| formula | symmetry | case | theory | remark | result |
|---|---|---|---|---|---|
| CH2CHCO adsorbed on Ni(111) | - | - | rev-vdW-DF2 | - | shortest bond from adsorbate C to surface Ni 1.92 Å; shortest bond from adsorbate O to surface Ni 1.97 Å; longest C-H bond length within the adsorbate 1.14 Å; C-C bond length within the adsorbate 1.45 Å; C-O bond length within the adsorbate 1.29 Å |
| NbSi2 | P6222, no. 180 | Cu impurity, chemical potentials bounded by the elemental phases or spontaneous vacancy formation, competing compounds not considered | RPBE on r2SCAN geometries | the same calculation in r2SCAN missed its lab check | equilibrium activation energy of diffusion by Si vacancies, from its most stable site (Nb-rich) 2.30 eV; equilibrium activation energy of diffusion by Si vacancies, from its most stable site (Si-rich) 3.09 eV |
| ordered Mg0.5Zn0.5O | Pmc21, no. 26 | W-on-Zn substitution, alloy with an ordered atomic arrangement | r2SCAN with HSE06 band edges | an unsure finite-size correction | zero phonon line (hole capture at charge +2) 1.96 eV; relaxation energy (hole capture at charge +2) 1.08 eV; mean phonon energy (hole capture at charge +2) 73 meV; lower bound on the Huang Rhys factor (hole capture at charge +2) 14.8; classical barrier to nonradiative capture (hole capture at charge +2) 0.18 eV; emission width at 300 K (hole capture at charge +2) 0.70 eV |
| GeSe2 (amorphous) | - | one Kr atom | PBE0-D3(BJ) on r2SCAN+rVV10 geometries | not checked against measurements; a learned potential made the glass; in some cells counted from a lower form of the glass | solution energy at the lowest site (from the free gas, negative if bound, median over 5 cells) -0.22 eV |
| zinc-blende GaAs | F-43m | As on Ga's site next to a vacancy of Ga, charge 0, spin 1/2, about C1 symmetry, nucleus: As with 3 Ga at 2.41 to 2.45 Å, 3.67 Å from the atom with the most spin | r2SCAN on HSE06 geometries | probably depends on the cell's size | quadrupole coupling eQVzz/h of ⁷⁵As -47.5 MHz; net spin on the atom (in its Voronoi cell) 0.055 electrons |
| rearranged form of fluorinated wurtzite ZnO(10-10), with F | - | recoil ejection of F from the surface, outermost surface F, 2-fold coordinated to Zn, one run after a 6.042 eV kick straight out along the normal, lateral cell area 1.34 nm², 0 K | r2SCAN molecular dynamics | - | greatest force pulling the F back 3.02 eV/Å; rise of the F at the greatest force 0.63 Å; angle of its flight from the normal (as the F comes clear) 2 degrees; kinetic energy of its lateral motion (as the F comes clear) 0.00 eV; kinetic energy of the slab (as the F comes clear) 0.26 eV; largest displacement in the slab (as the F comes clear) 0.47 Å |
| ReAl6 | Cmcm, no. 63 | 0.2 at.% Al-rich | RPBE + transition-state theory with r2SCAN vibrations | the same calculation in r2SCAN missed its lab check on diffusion in compounds; a lower path may exist; may not be converged with the cell's size | Arrhenius activation energy at 300 °C of the net-transport (not tracer) diffusivity of whole formula units (along b) 4.01 eV; log10 of the net-transport (not tracer) diffusivity of whole formula units in cm²/s at 100 °C (along b) -55.7; log10 of the net-transport (not tracer) diffusivity of whole formula units in cm²/s at 300 °C (along b) -36.8; log10 of the net-transport (not tracer) diffusivity of whole formula units in cm²/s at 400 °C (along b) -31.6 |
| clean Al(111) + 29.0 F/nm² | - | recoil ejection of Al from the surface, kick along the outward normal to the Al atom, which has 6 Al-F and 3 Al-Al bonds to the surface and lies 0.98 Å below the highest atom, 0.83 nm² cell at 0 K | r2SCAN+rVV10 on r2SCAN geometries | the same calculation in r2SCAN missed its lab check on differences between elements' cohesive energies | frozen-atom removal energy (to take neutral Al far away with every atom frozen) 17.80 eV |
| Co diffusion along the coincidence interface of Cu(111) with β-Si3N4(0001) | - | matched at 9:1 surface cells, rotated by 0°, Si3N4 strained by -0.3% and -0.3% | DFT (PBEsol) | the same calculation in r2SCAN missed its lab check; an idealized interface | segregation energy from its most stable site in bulk Cu (negative if bound) -0.45 eV |
| aqueous cleavage of the Si-O bond of Si(OH)3-OAs(OH)2 (a cluster model of arsenic-doped oxide) by water (helped by NH3) | - | 1 M etchant, 3 more waters treated explicitly, associative channel | r2SCAN-D4/SMD//B3LYP-D4 | this method missed its lab check | Gibbs energy barrier at 25 °C (largest rise from the reactants or any minimum reached first) 45.8 kJ/mol; log10 of the Eyring rate per bond in s⁻¹ (25 °C, 1 mol/L of etchant) 4.8 |
| gaseous [CuCl]2 | - | name: copper monochloride dimer | binary-encounter-Bethe (BEB) theory on G0W0 levels//ωB97X-D3(BJ) | not checked against measurements | total electron-impact ionization cross section at 10 eV 0.0696 Å²; total electron-impact ionization cross section at 12 eV 0.600 Å²; total electron-impact ionization cross section at 15 eV 2.14 Å²; total electron-impact ionization cross section at 20 eV 4.62 Å²; total electron-impact ionization cross section at 30 eV 8.12 Å²; total electron-impact ionization cross section at 50 eV 11.6 Å² |
| bare (100)-oriented silicon surface with asymmetric dimers in a primitive (2×2) pattern | - | C atom (bonded to 3 H and Pt; C-Pt 2.12 Å; one of 2 alike) of intact adsorbed Pt(MeCp)Me3, surface coverage 0.85 nm⁻² | r2SCAN ΔSCF on r2SCAN+rVV10 geometries | its lab check passed, but had no case like this; partly dissociated, with a bond stretched by over 18%; at best metastable, as a reacted form is lower | core-level C 1s binding energy (from the vacuum level of the adsorbate-free surface, calibrated to one measured line) 288.06 eV |
| the reaction cyclo[C(CHCH3)CHCHCHCH]* → cyclo[C(CCH3)CHCHCHCH]* + H* on Co/Si-terminated CoSi2(110) | - | - | harmonic transition-state theory on RPBE//rev-vdW-DF2 | the surface itself rearranges | log10 of the backward rate constant in s⁻¹ (300 °C, per site at unit coverages) 3.8 |
| gaseous SiF2(NCO) | - | name: difluoro(isocyanato)silicon | binary-encounter-Bethe (BEB) theory on G0W0 levels//ωB97X-D3(BJ) | this method missed its lab check | peak total electron-impact ionization cross section 9.11 Å² |
| alpha-cristobalite SiO2 (101) surface carrying 4.9 × 10¹⁴ single silanols/cm² | - | band of the bend of OH bonded to Si (mixed with the Si-O stretch of OH bonded to Si; motion of the slab's own bonds; the 3rd highest in wavenumber of 3 such; 3 modes per cell) at the reacting site after the step O-H* + RuCpEt(CO)2 → O-Ru(C5H5)(CO)2* + C2H6, lateral cell size 1.6 nm² | DFT (PBEsol) | not checked against measurements; the product may have lower forms | infrared intensity (per cell, field normal to the surface) 8.3 km/mol |
| reaction Hf(HCl)(NH2)Cp2Cl* → Hf(NH2)Cp2Cl* + HCl* on Hf/N-terminated HfN(100) | - | - | harmonic transition-state theory on rev-vdW-DF2 | this method missed its lab check on barriers; an adsorbate's ring lies on the surface, and has nearly left its metal; only an estimate, as no saddle converged; a reactant or product has no intact minimum; further bonds break past the saddle | log10 of the forward rate constant in s⁻¹ (200 °C) 11.8; log10 of the forward rate constant in s⁻¹ (300 °C) 11.8; log10 of the forward rate constant in s⁻¹ (400 °C) 11.9 |
| solid Bi(C7H14NS2)3 (C7H14NS2 has SMILES CCCCN(CC)C(=S)[S-]) | - | molecular crystal, SG P-1, 2 f.u./primitive cell | PBE0-D4//rev-vdW-DF2 | the same calculation in rev-vdW-DF2 missed its lab check on differences between like compounds; melting and decomposition are ignored; this method overstates metal-organics' vapor pressures, on average over tenfold; a very soft mode may overstate the entropy and pressure | log10 of the vapor pressure in Pa (25 °C) -17.9; log10 of the vapor pressure in Pa (350 °C) 3.0; log10 of the vapor pressure in Pa (400 °C) 4.4; log10 of the vapor pressure in Pa (450 °C) 5.6; sublimation temperature at a vapor pressure of 1 Torr 595 K |
| amorphous InGaZnO_x (In/Ga/Zn molar ratio 2/3/1) | - | In atom (bonded to 5 O; 2.18 Å from the defect) at an O vacancy (charge +2; the missing O was bonded to 1 In and 2 Ga; nearest metals Ga at 2.2 Å, In at 2.2 Å, Ga at 2.8 Å, Zn at 3.0 Å and In at 3.1 Å) | HSE06 on r2SCAN geometries | such values missed their lab check, which had only other elements; a learned potential made the glass | quadrupole coupling C_Q of ¹¹⁵In 345 MHz |
| the gas-phase dissociative ionization e⁻ + Co(SiH3)(CO)4 → Co(SiH3)(CO)3⁺ (rearranged) + CO + 2 e⁻ | - | - | PBE0-D3(BJ)//ωB97X-D3(BJ) | not checked against measurements; the double hybrid and the other functionals disagree | thermochemical threshold energy at 0 K 8.95 eV |
| P21/c-phase Hf0.5Zr0.5O2 doped with magnesium (3.12% of cations), with oxygen vacancies on 1.56% of oxygen sites for charge compensation and on another 1.56% without compensation | - | fully relaxed, single Zr16Hf15MgO62 SQS | HSE06 hybrid DFT | not checked against measurements | mean static permittivity (at fixed strain) 17.9; mean optical permittivity 4.47; lowest principal static permittivity (at fixed strain) 15.2; middle principal static permittivity (at fixed strain) 18.5; highest principal static permittivity (at fixed strain) 19.9 |
| diamond-cubic Ge | Fd-3m | Al on Ge's site next to N on Ge's site, at the measured lattice, charge -1, spin 1/2, about Cs symmetry, nucleus: N with 1 Al at 1.90 Å and 2 Ge at 1.94 to 1.95 Å, part of the defect, 2.87 Å from the atom with the most spin | r2SCAN on HSE06 geometries | this charge is never the stable one; the sign means little, as η is near 1 | quadrupole coupling eQVzz/h of ¹⁴N -2.56 MHz |
| MgZn3Se4 | P-43m | As on Mg's site, an ordered alloy | DD-RSH-CAM | - | distance from the As atom to its nearest neighbour, Se (charge +3) 2.36 Å; displacement of the As atom from the lattice site (charge +3) 0.03 Å; distance from the As atom to its nearest neighbour, Se (charge +2) 2.46 Å; displacement of the As atom from the lattice site (charge +2) 0.02 Å; distance from the As atom to its nearest neighbour, Se (charge 0) 2.56 Å; displacement of the As atom from the lattice site (charge 0) 0.65 Å |
| diffusion of the pair of substitutional Zn and a vacancy on Al sites in bulk CsCl-type IrAl | - | - | DFT (PBEsol) | not checked against measurements | migration barrier 2.53 eV |
| reactant complex of the gas-phase reaction MoCp2 + SiH(OSiH3)3 → MoH(Si(OSiH3)3)Cp2 | - | triplet; second reactant: a molecular model of a hydride; surface modeled: silica | r2SCAN-D4//ωB97X-D3(BJ) | not checked against measurements | enthalpy at 298 K relative to the separated reactants -22.1 kJ/mol |
| fluorinated anatase TiO2(001), with 4.7 terminal F per nm² | - | recoil ejection of Ti from the surface, kick along the outward normal to the Ti atom, which has 5 Ti-O bonds to the surface and lies 1.67 Å below the highest atom, 1.28 nm² cell at 0 K, one trajectory after a recoil of 15.93 eV, the departing fragment being the kicked atoms with any ligands that hung on them, less any that have broken away | r2SCAN molecular dynamics | - | kinetic energy of the departing fragment along the normal (at 6.91 fs) 13.37 eV; kinetic energy of the departing fragment along the normal (at 14.71 fs) 10.10 eV; kinetic energy of the departing fragment along the normal (at 22.19 fs) 7.30 eV; kinetic energy of the departing fragment along the normal (at 33.7 fs) 3.35 eV; kinetic energy of the departing fragment along the normal (at 48.89 fs) 2.47 eV; kinetic energy of the departing fragment along the normal (at 65.46 fs) 1.69 eV |
| H/Si0.5Ge0.5(100)-(2×1) with two H per dimer, one on each atom | - | C atom (in C2H6In; bonded to 3 H and In; one of 2 alike) of the adsorbed product of the step Si-H* + InMe3 → Si-InMe2* + CH4, surface coverage 0.82 nm⁻² | r2SCAN ΔSCF on r2SCAN+rVV10 geometries | not checked against measurements; one random arrangement of the alloy; the product may have lower forms | core-level C 1s binding-energy shift (relative to C bonded to 3 H and In in gaseous InMe3) -1.22 eV; initial-state part of the C 1s shift (relative to C bonded to 3 H and In in gaseous InMe3) 0.45 eV; final-state (screening) part of the C 1s shift (relative to C bonded to 3 H and In in gaseous InMe3) -1.67 eV |
| oxygen vacancy with incorporated hydrogen near the interface between amorphous HfO2 and the amorphous Al2O3 beneath it | - | within non-crystalline HfO2, 0.9 Å from interface no. 1 | HSE06 hybrid DFT | one site in one model; its depth differs with its charge; not checked against measurements | binding energy (positive if bound) relative to interstitial H 5.8 Å into the amorphous HfO2 (Fermi level at the CBM of amorphous HfO2) 0.65 eV |
| stepped Ru(10-15) with one Ru atom at a depth of 3.9 Å replaced by Ir | - | - | r2SCAN+rVV10 on rescaled rev-vdW-DF2 geometries | the same calculation in rev-vdW-DF2 missed its lab check on pure metals | substitution energy (Ir taken from solid Ir, Ru returned to solid Ru) -0.22 eV |
| F on O's site in amorphous In-Ga oxide (In:Ga = 1:5) | - | mean over sites | HSE06 hybrid DFT | a learned potential made the glass; not checked against measurements | Fermi level, counted upwards from the conduction band minimum, at which the ion takes two electrons and parts into a neutral O vacancy and a distant ion (charge +1) 0.39 eV |
| Pca2_1 HfO2 (001) slab in vacuum (6 cation layers) | - | polarization along c, 1×2 surface cell, positive and negative polar surfaces bearing 2 OH⁻ and 2 H⁺ respectively, Mg-doped (1 on Hf sites, with 1 O vacancy, per 52 Å² cell), dopants in the surface cation layer on the positive side | LDA on r2SCAN+rVV10 geometries | the same calculation in r2SCAN+rVV10 missed its lab check; the doped film is only metastable with the dopants in the middle; includes a lasting rearrangement of the host with the dopants in the middle; includes a rearrangement of a face with the dopants in the middle | segregation energy from the film's middle (negative if favorable) -0.100 eV per Mg |
| a-InGaO (In:Ga = 2:1) | - | In atom (bonded to 5 O; 3.69 Å from the defect) at interstitial H (charge -1; as H on metal; nearest metals In at 1.8 Å, In at 1.8 Å, Ga at 3.0 Å, Ga at 3.1 Å and In at 3.3 Å) | HSE06 on r2SCAN geometries | such values missed their lab check, which had only other elements; a learned potential made the glass; usually not the lowest form at this charge | quadrupole coupling C_Q of ¹¹⁵In 183 MHz |
| gas-phase abstraction Ir(Me-amd)(CO)2 + H → Ir(CH3NC(CH2)NCH3)(CO)2 + H2 | - | Me-amd: N,N'-dimethylacetamidinate | ωB97X-D3(BJ) | - | reaction entropy at 298 K and 1 bar 13.8 J/(mol K); zero-point contribution to the reaction enthalpy -9.1 kJ/mol |